{"formula": "Ge4Se3S", "sg": "P-1", "case": "Pt on Ge's site, an ordered alloy, on the 2i site with 1 S + 2 Se neighbours at a mean 2.53 Å", "xc": "r²SCAN+rVV10", "shortest Pt–S separation, defect charge +1 [Å]": 2.49, "off-center displacement of Pt (charge state +1) [Å]": 0.94, "shortest Pt–S separation, defect charge 0 [Å]": 2.39, "off-center displacement of Pt (charge state 0) [Å]": 1.38, "shortest Pt–Se separation, defect charge -2 [Å]": 2.47, "off-center displacement of Pt (charge state -2) [Å]": 0.97}